When BCoCr (space group Fmmm) is calculated with r²SCAN, the mean atomic volume is 8.9 A^3/atom.